Calculated properties

rev-vdW-DF2 predicts that the AlI3 adsorbate on the Al termination of Al3Ta(110) with an existing N(CH3)2 adlayer (3.6 N(CH3)2 nm⁻²) (1.4 nm² cell) (remark: the layer rearranges into a higher form than its reference, and a lower one may exist; it may split as it lands) has a shortest Al–Ta bond length between adsorbate and surface of 2.67 Å, a shortest Al(adsorbate)–Al(surface) bond length of 2.88 Å, a shortest I–Al bond length between adsorbate and surface of 2.88 Å and a largest Al-I bond length inside the adsorbate of 2.81 Å.
r²SCAN+rVV10 gives the reaction La-O + NH3 → La-NH2 + H-O of one molecule with one La-O bond in amorphous La2O3 network (at one 2.55 Å bond picked for a low transition state, with the attacked La bonded to 6 O, and the leaving O to 4 La at angles of 89°, 94° and 122° to the bond) (remark: this method missed its lab check on reaction energies; a learned potential made the glass; other bonds change too; the search is unsure in glasses with a metal; the attacked bond doesn't fully break) a reaction energy relative to the gas-phase molecule and the pristine glass (negative = exothermic) of -0.35 eV.
rev-vdW-DF2 gives an ordered monolayer of the phosphonic acid C12H11O3P (R-PO(OH)2 → RPO3H* + ½ H2, R = biphenyl-4-yl) on Al(111) (clean surface) (4.84 molecules per nm², 2 per cell) (remark: this kind of calculation missed its lab check; such tilts were far too large) an average tilt of the tails away from the perpendicular to the surface of 8.5 °.
r2SCAN predicts that a carbon-on-oxygen substitution (C_{O}) in ordered Hf0.5Zr0.5O2 (space group Pc) (on the O site with 2 Hf + 2 Zr neighbours at a mean 2.19 Å, net spin 0 μB at charge +4 and 1 μB at charge +3, in a metastable form at charge +4) (remark: it has rearranged away from the named sites; this method missed its lab check) has a (+4/+3) thermodynamic transition level above the valence band edge of 1.63 eV and a (+4/+3) thermodynamic transition level below the conduction band edge of 2.83 eV.
rev-vdW-DF2 gives the reaction Ru(C2H5)Cl3* → Ru(C2H4)Cl3* + H* on Al/Ru-terminated RuAl(110) (remark: this method missed its lab check) an activation energy from the adsorbed reactant of 0.59 eV.
rev-vdW-DF2 gives a bilayer of ZrSSe (S-Zr-Se from the bottom) on ZrS2 in AbC BaC stacking (sites lettered from the bottom, anions in capitals, strained to a common lattice) (remark: not checked against measurements; sensitive to the choice of valence shells) a total energy relative to the AbC AcB stacking of -1.14 meV per unit cell and a distance from the top atomic plane of the lower layer to the bottom atomic plane of the upper layer of 2.986 Å.
HISS predicts that a sulfur-on-arsenic substitution paired with a missing arsenic atom (S_{As}–v_{As}) in gallium(III) arsenide (net spin 0 μB at charge +2 and 1 μB at charge +1) (remark: one charge is never the lowest (negative U); the pair isn't bound at some charges; one vibration describes it poorly; such values missed their lab check) has a Huang–Rhys S of the final charge state +2 after a vertical transition at the geometry of charge state +1 of 59, an accepting-mode phonon energy ħΩ for charge state +2, along the +2/+1 configuration coordinate of 10 meV, a Huang–Rhys S of the final charge state +1 after a vertical transition at the geometry of charge state +2 of 38, an accepting-mode phonon energy ħΩ for charge state +1, along the +2/+1 configuration coordinate of 16 meV, a 0 K emission peak width (FWHM) for capture of a CBM electron by the +2 charge state of 0.07 eV and an emission linewidth at 0 K for hole capture by the +1 charge state of 0.13 eV.
ωB97X-D3(BJ) gives the gas-phase TS for protolytic formation of Al(OH)3 from Al(C2H5)(OH)2 and H2O with release of C2H6 (singlet path) an abs(ν_imag) of 1235 cm⁻¹, an Al···H separation in the additional bonding contact between the reactants of 1.79 Å, a bond order (Mayer) of the additional Al···H bonding interaction between the reactants of 0.14 and a net charge of the first reactant fragment from Hirshfeld population analysis of -0.05 e.
r²SCAN+rVV10 gives a Cr adatom on Ir(100) (remark: this method missed its lab check on barriers; functionals disagree on its spin) a surface migration energy by the hopping mechanism, easiest direction of 0.774 eV.
PBEsol predicts that the band of the antisymmetric deformation of CH3 bonded to Si (6 modes per cell) at the reacting site before the step O-SiMe3* + InMe3 → O-InMe2* + SiMe4 (earlier: SiMe3(NMe2) binds at O-H and loses NMe2 as HNMe2) on α-cristobalite SiO2(101) surface with 4.9 single silanol groups per nm² (1.6 nm² cell) (remark: not checked against measurements; rough, from few k-points) has an IR intensity per cell summed over both in-plane directions of 6.4 km/mol.
HSE06 on r²SCAN geometries gives an O atom (bonded to 4 Zn; 2.99 Å from the defect) at an O vacancy holding two H (charge 0; as two H on metals; the missing O was bonded to 1 Ga and 3 Zn; nearest metals Ga at 1.8 Å, Zn at 2.1 Å, Zn at 2.2 Å, Zn at 3.1 Å and Zn at 3.2 Å) in amorphous Ga-Zn oxide (Ga:Zn = 1:2) (remark: such values missed their lab check; a learned potential made the glass; includes a lasting rearrangement of the glass) a ¹⁷O QCC (C_Q) of 1.38 MHz.
HSEsol predicts that a scandium-on-aluminum substitution (Sc_{Al}) in rhombohedral lanthanum aluminum oxide (space group R-3c) (in its lowest form at each charge) (remark: rough, as the host's stress is far from linear; not checked against measurements) has a relaxation volume at charge +1, Fermi level at the top of the valence band of 12.9 Å^3 and a charge-state +1 relaxation volume, Fermi level pinned to the conduction band edge of 11.1 Å^3.